DFT results

## BaCuSnO4 [I4mm], at 8 GPa
DFT-PBEsol results
remark: doubtful
density of states within about 0.2 eV of the Fermi level: 0.140 states/eV per atom